Ba₄AgAu₂Bi (R3̄m, rhombohedral)
functional: HSE06
mean density of states in a window of roughly ±0.2 eV centred on EF: 0.460 states/eV per atom

KAgC₂N₂ (R3̄m, rhombohedral), -3% strain along [11̄00], no Poisson relaxation
functional: PBEsol
theoretical Eg: 3.22 eV

In₄SnC₂Se (P6̄m2, hexagonal)
functional: optB86b-vdW
mean density of states in a window of roughly ±0.2 eV centred on EF: 0.282 states/eV per atom

CaZn₂S₃ (C2/m, monoclinic)
functional: r2SCAN
volume per atom: 18.5 Å3/atom

YNiGeSi (Cmcm)
functional: r2SCAN
volume per atom: 16.8 Å3/atom

MgGeTe₂ (P4/mmm, tetragonal)
functional: PET-OMAD-S (machine-learned potential)
remark: without LO-TO splitting
top zone-centre optical mode: 189 1/cm

Ca₂SnO₄ (calcium orthostannate) (Pbam, orthorhombic), (010)-plane biaxial strain: +1.5%
functional: HSEsol
theoretical minimum direct band gap: 4.314 eV
expt.: unstrained Ca2SnO4 (Pbam): band gap 5.05 eV

ordered CsRbTe₀.₅Se₀.₅ (C2/c, monoclinic), Imm2-type ordering
functional: HSE06
theoretical Eg: 2.65 eV

Sc₂RuPt (Fm3̄m, cubic)
functional: PBEsol
volume per atom: 16.4 Å3/atom

CdAl₂O₄ (cadmium aluminate) (P2₁/m, monoclinic)
functional: r2SCAN
smallest first-neighbour distance of cadmium: 2.255 Å
longest center-to-vertex distance in the Cd coordination polyhedron: 2.527 Å

Ca₃Ta₂O₃S₄ (P6₃, hexagonal)
functional: vdW-DF-cx
remark: doubtful: the average over energy may be far from the value at the Fermi level itself, and can even change the other way
mean density of states in a window of roughly ±0.4 eV centred on EF: 0.272 states/eV per atom

CrNiCo₄Al₂ (R3̄m, rhombohedral)
functional: r2SCAN
c13: 90.38 GPa
c33: 427.2 GPa
c44: 84.01 GPa
largest on-site spin moment: 1.595 Bohr magnetons
νH: 0.290
longitudinal sound speed in the polycrystalline material: 6.735 km s⁻¹

Rh₇In (Fm3̄m, cubic)
functional: PBEsol
remark: without LO-TO splitting
top zone-centre optical mode: 261 1/cm

BaZnGa2Al (I-4m2)
functional: PET-MAD-S 1.6 (machine-learned potential)
lowest zone-centre optic mode frequency (negative when imaginary): 63.17 1/cm

NaFeSb₂O₆ (R3, rhombohedral)
functional: r2SCAN
remark: not the ground state
volume per atom: 13.8 Å3/atom

Fe₂Pd₅ (C2/c, monoclinic), -2.4% strain along [010], no Poisson relaxation
functional: EAM (force field)
strain energy: 7.399 meV per atom
uniaxial normal stress (compression negative): -7.247 GPa

BaIn₂O₄ (I4/mmm, tetragonal)
functional: SCAN
remark: doubtful: it includes the strain energy of another functional's geometry
formation energy from the elements: -2.04 eV atom⁻¹

orthorhombic copper zinc silicon selenide
functional: rVV10
absorption edge at α = 10 μm⁻¹: 1.915 eV
reflectivity R(λ = 589 nm): 32.84 %
refractive index n (λ = 589 nm): 3.565
absorption index k at 589 nm: 0.626
refractive index n (λ = 193 nm): 1.959
absorption index k at 193 nm: 2.002

MoCo₅PtAl (Amm2, orthorhombic)
functional: EAM (force field)
lowest zone-centre optic mode frequency (negative when imaginary): 76.81 1/cm

NiZn₂Ga (P6₃/mmc, hexagonal)
functional: HSE06
mean density of states in a window of roughly ±0.2 eV centred on EF: 0.193 states/eV per atom

Ni6AgAl2 (Fmmm), on the lattice of Pd6AgAl2
functional: PBEsol
mean NN distance: 2.557 Å
average Ni-site bond length (first coordination sphere): 2.781 Å

Fe4Pt3Pd (C2/m)
functional: HSE06
mean density of states in a window of roughly ±0.2 eV centred on EF: 0.377 states/eV per atom
degree of spin polarisation around EF: -48.71 %
largest on-site spin moment: 3.455 Bohr magnetons

GaSnO₃ (P3̄1m, trigonal)
functional: RPA@r2SCAN
formation energy from the elements: -1.78 eV atom⁻¹

Zn2Cd2SSe3 (P-421m)
functional: B3PW91
theoretical minimum direct band gap: 2.229 eV
median optical transition energy: 6.687 eV